Simulation summary

Q: What does OFR2 give for an In dopant on a Nb site (In$_{Nb}$) in NbAu$_2$ in #191 (1 in 9) (remark: doubtful: it includes the strain energy of another functional's geometry)?
A: The substitution energy E$_{sub}$ is 1.03 eV.

Task: estimate the GGA-PBEsol result for a Sn dopant on an As site (Sn$_{As}$) in thortveitite-type calcium pyroarsenate in #12 (1 in 6) (remark: doubtful: two programs disagree under PBEsol).
Answer: substitution energy E$_{sub}$ 2.24 eV

Q: What does optPBE-vdW give for a Pb dopant on an Ag site (Pb$_{Ag}$) in chalcopyrite silver aluminium sulfide (1 in 8) (remark: doubtful: it includes the strain energy of another functional's geometry)?
A: The substitution energy E$_{sub}$ is 1.65 eV.

Task: estimate the PET-OMat-S (machine-learned potential) result for an Al dopant on a Ti site (Al$_{Ti}$) in titanium(IV) sulfide in #141 (1 in 8).
Answer: substitution energy E$_{sub}$ 1.96 eV

Q: What does PET-OMat-S (machine-learned potential) give for Ga substituting for Al (site 4 of 5) in Pt3NiAl5 in P3m1 (1 in 20)?
A: The substitution energy E$_{sub}$ is 0.51 eV.

Task: estimate the GGA-PBEsol result for a Pd dopant on a Cu site (Pd$_{Cu}$) in stannite-type Cu$_2$HgSiTe$_4$ (1 in 8).
Answer: substitution energy E$_{sub}$ 0.14 eV

Task: estimate the r²SCAN result for an As dopant on a P site (As$_{P}$) (site 2 of 7) in TaNbMo$_5$P$_7$ in #156 (1 in 21).
Answer: substitution energy E$_{sub}$ 0.84 eV

Q: What does HSE give for a Sn dopant on a Ga site (Sn$_{Ga}$) (13-fold site) in YRuCo$_2$Ga$_4$ in #166 (1 in 16)?
A: The substitution energy E$_{sub}$ is 0.75 eV.